Q: What does PBEsol + Landauer transport give for P substituting for Sc at the Σ3 (112)[1-10] symmetric tilt grain boundary in L12 Al3Sc (with 1.22 solute atoms per square nanometre) (remark: the same calculation in r2SCAN missed its lab check on pure metals' clean boundaries; may not be converged)?
A: The Δγ$_{GB}$ (specific resistance change from the clean GB) is 0 fΩ m², the areal resistance is 1.74 fΩ m², the average electron reflection coefficient is 49.5 % and the area-normalized Landauer conductance is 0.2851 ×10¹⁵ S/m².

Task: estimate the CCSD(T)//ωB97X-D3(BJ) result for the gas-phase dissociative ionization e⁻ + AlH2Br → AlH2 + Br⁺ + 2 e⁻ (remark: not checked against measurements).
Answer: thermochemical threshold at 0 K 16.10 eV

Task: estimate the transition-state theory on HSE06-D3(BJ)//r2SCAN+rVV10 result for MoCl5 adsorbed on a full inhibitor layer of (dimethylamino)trimethylsilane (bound by SiMe3(NMe2) + H* → SiC3H9* + C2H7N; 2.5 per nm²), less one molecule per cell, on amorphous HfO$_{2}$ surface with an OH density of 6.7 nm⁻² (supercell area 1.19 nm², p$_{gas}$ = 10 Pa) (remark: not checked against measurements; one patch of a glass that a learned potential made; with estimated vibrations).
Answer: log₁₀ of the equilibrium fractional surface coverage of the undissociated molecule at 400 °C, reactions excluded 0.0

Task: estimate the transition-state theory on r2SCAN+rVV10 result for one Ar atom in hydrogenated amorphous silicon carbonitride (SiCN:H) with 39% H (modelled as Si36N22C28H54) (at one cell's bottleneck, centred 2.02 Å from the nearest atom of the undisturbed glass, closest contact Ar to H 2.22 Å) (remark: not checked against measurements; the glass is a bond-switching model; uncertain by an order of magnitude or more; a real film may be far more permeable).
Answer: decimal logarithm of the permeability P (mol m⁻¹ s⁻¹ Pa⁻¹) of that simulation cell in the dilute-gas limit at 25 °C -24.5, decimal logarithm of the permeability P (mol m⁻¹ s⁻¹ Pa⁻¹) of that simulation cell in the dilute-gas limit at 200 °C -20.6 and decimal logarithm of the permeability P (mol m⁻¹ s⁻¹ Pa⁻¹) of that simulation cell in the dilute-gas limit at 400 °C -18.6

Task: estimate the ωB97M-V//ωB97X-D3(BJ) result for gaseous SiFClBr (name: bromochlorofluorosilyl radical).
Answer: root-mean-square radius of the orbital emptied on vertical ionisation 1.8 angstrom

Task: estimate the PBEsol + non-self-consistent spin-orbit coupling on rescaled r2SCAN geometries result for an isolated [100] wire in vacuum, 0.65 nm in diameter, of iridium (Fm-3m, cubic) (9 atoms in one repeat length) (remark: functionals differ widely on its moments; its moments gain little, and may vanish with more k-points).
Answer: g(E$_{F}$), electronic density of states per atom at the Fermi level 1.65 states/(eV atom)

Task: estimate the HSE06 result for diffusion of oxygen-site chlorine via oxygen vacancies in magnesium oxide (path: the lowest for long-range travel, charge +1) (remark: a rival form or path lies close; not checked against measurements).
Answer: lowest principal component of the activation elastic dipole tensor, transition state minus the orientation average of the ground state (positive if the crystal expands) 6.7 eV, middle eigenvalue of ΔP = P$_{saddle}$ − ⟨P$_{ground}$ state⟩, with ⟨ ⟩ the average over orientations (positive for lattice expansion) 8.9 eV and ΔP$_{max}$, largest principal elastic dipole of the transition state after subtracting the orientation-averaged ground-state dipole (positive for dilatation of the crystal) 18.8 eV

Task: estimate the transition-state theory on rev-vdW-DF2//r2SCAN+rVV10 result for the reaction BCl3 → BCl2* + Cl* (opening one of the surface's Si-O bonds) on amorphous SiO$_{2}$ after drying, with exposed, strained Si and a free OH coverage of 1.4 per nm² (supercell area 1.45 nm², p$_{gas}$ = 10 Pa) (remark: this method missed its lab check on sticking probabilities; one patch of a glass that a learned potential made; the product can fall back, so it assumes a further step that takes 1 s; the slab has a lower form).
Answer: log10 of the site-normalised net rate (s⁻¹) at 150 °C, parallel reactions not considered 2.5, log10 of the site-normalised net rate (s⁻¹) at 250 °C, parallel reactions not considered 2.0, log10 of the site-normalised net rate (s⁻¹) at 350 °C, parallel reactions not considered 0.1 and log10 of the site-normalised net rate (s⁻¹) at 450 °C, parallel reactions not considered -1.6

Task: estimate the HSE06-D3(BJ)//r2SCAN+rVV10 result for the reaction H* + H* → H2(g) (recombinative desorption) at two neighbouring rebonded atoms at a step's foot (Si-H and Si-H) on H-covered Si(001)-2×1 with rebonded SB steps (4.73 nm² cell) (remark: r2SCAN+rVV10 missed its lab check on barriers).
Answer: activation barrier 2.31 eV, backward barrier from the adsorbed products 0.04 eV and max(E$_{j}$ − E$_{i}$) over all states i and later states j of the reaction path, including the desorbed state 2.35 eV

Q: What does rev-vdW-DF2 give for an adsorption layer of C$_{6}$H$_{6}$ on the (210) facet of TiSi (silicon termination, cell edges b < c < a) (supercell area of 1.95 nm²) (remark: not checked against measurements)?
A: The average binding energy per adsorbate at 0.5 per nm², with negative meaning bound is -0.66 eV, the average binding energy per adsorbate at 1.0 per nm², with negative meaning bound is -0.65 eV, the average binding energy per adsorbate at 1.5 per nm², with negative meaning bound is -0.65 eV, the average binding energy per adsorbate at 2.1 per nm², with negative meaning bound is -0.65 eV, the average binding energy per adsorbate at 2.6 per nm², with negative meaning bound is -0.62 eV and the average binding energy per adsorbate at 3.1 per nm², with negative meaning bound is -0.61 eV.

Task: estimate the CCSD(T)//ωB97X-D3(BJ) result for gaseous RhF(NH2) (name: amidofluororhodium) (remark: not checked against measurements; a ground state's spin is unsure).
Answer: first vertical ionization energy 9.30 eV, AIE 9.09 eV, vertical electron affinity 2.04 eV and adiabatic electron affinity (EA_a) 2.14 eV

Q: What does r2SCAN with semicore states give for an O atom (bonded to 1 In, 1 Ga and 1 Zn at 1.91 to 2.04 Å) in amorphous InGaZnO4 (cooled at 270 K/ps) (defect-free, quenched sample 3) (remark: such values missed their lab check; a learned potential made the glass)?
A: The ¹⁷O NMR quadrupolar coupling parameter C_Q is 5.61 MHz.

Q: What does PBE0-D3(BJ)//ωB97X-D3(BJ) give for the gas-phase dissociative electron attachment e⁻ + TaMeCl2 → TaMeCl + Cl⁻ (remark: not checked against measurements; a ground state's spin is unsure)?
A: The thermochemical threshold at 0 K is 1.56 eV.

Q: What does LDA give for polar o-ZrO$_{2}$ with 6.25% of the cations replaced by Ge ((001) film, 0% biaxial strain, Zr$_{30}$Ge$_{2}$O$_{64}$ SQS cell, single domain, axis 1 = long axis, axis 3 ∥ P (fluorite reference)) (remark: not checked against measurements)?
A: The piezoelectric tensor component e$_{33}$ is -1.95 C/m2, the piezoelectric tensor component e$_{31}$ is -1.67 C/m2, the piezoelectric tensor component e$_{32}$ is -2.01 C/m2, the piezoelectric tensor component e$_{15}$ is -0.24 C/m2 and the piezoelectric tensor component e$_{24}$ is 0.96 C/m2.

Task: estimate the r2SCAN result for interstitial H at the coincidence interface of B20 CoSi(001) with TiN(001) (interfacial solute density of one atom per 0.77 nm², 4:9 surface cells in coincidence at 0°, TiN side strained by -2.4% and -2.4%) (remark: not checked against measurements; an idealized interface, with no sites tried inside the TiN; the host has moments that may be an artifact; the interface was relaxed in a higher electronic state).
Answer: energy to move a solute from an interstitial site in bulk CoSi to the TiN fracture surface (negative if bound) -0.78 eV

Task: estimate the PBEsol result for the (401) surface of Cu (Fm-3m) (unreconstructed, vicinal to (100)) (remark: not checked against measurements).
Answer: E$_{vac}$ − E$_{F}$ 4.49 eV
In the lab, Cu (Fm-3m) shows a work function of 4.47 eV (mean of several measurements).

Q: What does HSE06 give for free-standing 2H-MoS$_{2}$ monolayer with B at the S site (remark: such sites, shapes and spins missed their lab check)?
A: The net spin magnetic moment (q = -1) is 0.0 μ_B, the d$_{NN}$(B–Mo), q = -1 is 2.10 angstrom and the net Bader charge of B in the -1 charge state is -0.25 e.

Q: What does B2GP-PLYP-D3(BJ)//ωB97X-D3(BJ) give for the gas-phase ion-pair formation e⁻ + PdCpF → PdCp⁺ + F⁻ + e⁻ (remark: not checked against measurements; a ground state's spin is unsure)?
A: The thermochemical threshold at 0 K is 7.11 eV.

Task: estimate the transition-state theory on rev-vdW-DF2//r2SCAN+rVV10 result for the reaction MoO2Br2 → MoO2Br* + Br* at a full inhibitor layer of (dimethylamino)trimethylsilane (bound by SiMe3(NMe2) → SiC5H14N* + ½ H2; 2.0 per nm²) on pristine Mo(110) (supercell area 1.54 nm², p$_{gas}$ = 10 Pa) (remark: not checked against measurements; its electronic state is in doubt; other bonds change too; the inhibitors move aside, over an unknown barrier; with estimated vibrations).
Answer: activation energy for reaction out of the adsorbed state from the Arrhenius equation at 400 °C 0.72 eV, lg(k/s⁻¹) for the reaction starting from the adsorbed state, 400 °C 7.9, log10 of the backward rate constant (s⁻¹) at 400 °C 7.3 and log10 of the site-normalized forward reaction rate in s⁻¹ at 400 °C, treating the reaction as irreversible 4.1

Task: estimate the LAK ΔSCF on r2SCAN geometries result for a Zn atom (neighbours O at 1.93, 2.01 and 2.03 Å; H at 1.67 Å; nearest metal Zn at 2.74 Å; 1.67 Å from the defect) at an O vacancy holding one H (charge +1; as H on metal; the missing O was bonded to 1 In, 1 Ga and 2 Zn; nearest metals Zn at 2.0 Å, Zn at 2.0 Å, Ga at 2.2 Å, In at 2.9 Å and Zn at 3.1 Å) in amorphous In-Ga-Zn oxide (In:Ga:Zn = 2:1:2) (remark: not checked against measurements; a learned potential made the glass; includes a lasting rearrangement of the glass; without the cell's charged background, about 0.2 eV higher per unit of positive charge).
Answer: E$_{B}$(Zn 2p) − ⟨E$_{B}$(Zn 2p, defect-free film)⟩ 0.67 eV

Q: What does RPBE at r2SCAN's lattice give for a defect pair of hafnium incorporated on the aluminum sublattice and a native oxygen interstitial in α-alumina (R-3c, rhombohedral) (charge +1, C1 symmetry, local vibrational mode: the highest of 2, mainly a stretch of O-O) (remark: its lab check passed, but had no case like this)?
A: The mode frequency (harmonic) is 1046 cm⁻¹.

Q: What does r2SCAN give for a defect pair of fluorine incorporated on the nitrogen sublattice and a gallium vacancy in gallium nitride (spin-polarized, total moment 2 μB at charge state +1 and 1 μB at charge state 0) (remark: the spin is unsure; such barriers missed their lab check, and real ones can be far lower)?
A: The Marcus-theory energy barrier to electron capture, initial charge +1 is 1.21 eV, the classical activation energy for hole capture at charge 0, from the CC diagram is 0.06 eV and the Marcus barrier height for hole trapping at the defect with charge 0 is 0.06 eV.

Task: estimate the r2SCAN+rVV10 result for polar orthorhombic (Pca21) Hf0.5Zr0.5O2 with Sr on 3.12% of the cation sites and compensating vacancies on 1.56% of the O sites ((111) film at -1% biaxial strain, one quasi-random Zr16Hf15SrO63 cell, single domain, axis 1 the long one and 3 along the polarization as counted from fluorite) (remark: not checked against measurements).
Answer: effective d$_{33}$ of a film clamped by its substrate, along the film normal -3.26 pm/V

Task: estimate the r2SCAN+rVV10 result for a (001) superlattice of perovskite SrTiO3 and SrZrO3 (1 and 1 cation planes in turn, stress-free, space group Pc) (remark: not checked against measurements).
Answer: normalised weight w_O at the valence band edge 0.97, Ti contribution to the conduction band minimum 0.87 and O contribution to the conduction band minimum 0.10

Q: What does PBEsol (partly with r2SCAN force constants) + T-matrix and Boltzmann transport give for antimony incorporated on the aluminum sublattice in aluminum nitride (direction-averaged, defect charge -2, carrier-phonon scattering not included) (remark: the same calculation in r2SCAN missed its lab check on dopants that give free carriers; the defect's scattering is probably a little low; from a small supercell, whose images affect the defect strongly)?
A: The κ$_{L}$ at 300 K with 1 × 10¹⁷ defects/cm³ is 310 W/(m·K), the lattice thermal conductivity (LTC) with 1 × 10^18 defects/cm^3 at T = 300 K is 288 W/(m·K), the phononic thermal conductivity at 300 K with 1 × 10¹⁹ defects per cubic centimetre is 196 W/(m·K) and the lattice heat conductivity for 1 × 10²⁰ defects per cubic centimetre at 300 K is 72.7 W/(m·K).

Task: estimate the r2SCAN+rVV10 result for the reaction [C5H7O2]* + Mo(CO)6 → [C5H7O2]Mo(CO)5* + CO at a full inhibitor layer of acetylacetone (enol) (bound by Hacac → C5H7O2* + ½ H2; 2.7 per nm²) on pristine W(110) (surface cell area 1.48 nm²).
Answer: Bader charge of the reacting O atom at the transition state -1.21 e, Bader charge of the reacting Mo atom at the transition state 1.48 e and Bader charge of the reacting C atom at the transition state 1.14 e

Task: estimate the HSE06 result for B on O's site in WO3 (P21/c) (on the 4e site with 2 W neighbours at a mean 1.91 Å, with the pure elements as reservoirs) (remark: a lower state may be missing; an unsure finite-size correction; not checked against measurements).
Answer: defect formation enthalpy with the Fermi energy at midgap -4.77 eV, stable charge state q at midgap E$_{F}$ 5 e and E$_{form}$ at the VBM (q = +5) -12.53 eV

Q: What does ωB97M-V/SMD//B3LYP-D4 give for the aqueous cleavage of the Hf-O bond of Hf(OH)3-OY(OH)2(H2O) (a cluster model of doped or mixed HfO2) by HCl (3 additional explicit water molecules, 1 M preassociated etchant, incoming ligand binds to the metal first) (remark: this method missed its lab check; the metal has fewer neighbors than in many solids, so may react far more easily than its film; the metal may hold too few waters; ωB97M-V's barriers on metals are below measured ones; forms with a further bridge, which can be much lower, were left out)?
A: The effective activation Gibbs energy at 25 °C (maximum rise above the lowest preceding minimum, reactants included) is 79.7 kJ mol⁻¹ and the log10 of the per-bond transition state theory rate in s⁻¹ at 25 °C with 1 M preformed etchant complex is -1.2.

Task: estimate the LAK on r2SCAN geometries result for an O atom (bonded to 4 In; 3.12 Å from the defect) at an O vacancy holding two H (charge 0; as two H on metals; the missing O was bonded to 4 In; nearest metals In at 2.1 Å, In at 2.4 Å, In at 2.7 Å, In at 2.8 Å and In at 3.5 Å) in amorphous In$_{2}$O$_{3}$ (remark: such values missed their lab check; a learned potential made the glass; includes a lasting rearrangement of the glass).
Answer: ¹⁷O NMR quadrupolar coupling parameter C_Q 1.92 MHz

Task: estimate the PBEsol on r2SCAN+rVV10 geometries result for a shorted capacitor of tetragonal (P4mm) BaTiO3 (001) between O-ended RuO2(110) electrodes (11 cation planes thick, ending in BaO, rutile RuO2 strained to fit the film, single domain) (remark: the same calculation in HSE06 missed its lab check; an interface reacted; sensitive to spin).
Answer: conduction-band offset from the electrode Fermi level (P away from the interface) 0.58 eV, electron Schottky barrier height with polarization pointing toward the interface 0.52 eV, Schottky barrier for holes Φ$_{Bp}$ (P away from the contact) 1.22 eV and hole Schottky barrier height with polarization pointing toward the interface 1.29 eV

Task: estimate the PBE0-D3(BJ)/SMD//B3LYP-D4 with 12 explicit outer waters result for the aqueous half-reaction [Sn(OH)3(H2O)3]⁺ + 2 e⁻ ⇌ [Sn(OH)3]⁻ + 3 H2O (remark: the method's mean absolute error on like measurements is 0.19 V; a structure keeps a stray imaginary mode).
Answer: E° vs SHE -0.09 V

Q: What does HSE06 give for an N atom (bonded to 3 Si at 1.68 to 1.82 Å; 2.8 Å from the defect's centre; 5.1 Å into the amorphous Si3N4 from the interface at the metal face (0001) of Al0.25Ga0.75N) at an N dangling bond (backed by two Si) (charge -1; 3.2 Å into the amorphous Si3N4 from the interface at the metal face (0001) of Al0.25Ga0.75N) in a stack of polar-oriented Al$_{0.25}$Ga$_{0.75}$N with Si$_{3}$N$_{4}$ overlayers (remark: one small model of the interface; the defect has rebonded away from its first site)?
A: The nitrogen partial atomic charge (IAO scheme, ground state) is -1.10 e.